Simulation summary

Formula & Space group & Functional & Result \\
\hline
W3Ni2Ir2 & Cmmm & r2SCAN meta-GGA & mean Bader basin volume (W) 13.5 Å³; mean Bader basin volume (Ni) 11.1 Å³; mean Bader basin volume (Ir) 16.6 Å³ \\
orthorhombic Au1 Pd4 Sc1 & Cmmm & r2SCAN meta-GGA & mean Bader basin volume (Sc) 9.7 Å³; mean Bader basin volume (Pd) 16.6 Å³; mean Bader basin volume (Au) 19.1 Å³ \\